InGaZnO4 (amorphous, quench rate = 3 K/ps), O atom (bonded to 4 Zn; 2.91 Å from the defect) at an O vacancy (charge +2; the missing O was bonded to 2 In, 1 Ga and 1 Zn; nearest metals Zn at 2.0 Å, In at 2.4 Å, Ga at 2.6 Å, In at 2.8 Å and Zn at 3.2 Å) by r²SCAN (remark: not checked against measurements; a learned potential made the glass; without the cell's charged background, about 0.2 eV higher per unit of positive charge; with the core hole its sign may differ) => O 1s BE shift (initial state only) vs. mean O BE of the defect-free film -0.18 eV, initial-state O 1s core-level binding energy shift relative to the same atom in the defect-free structure 0.18 eV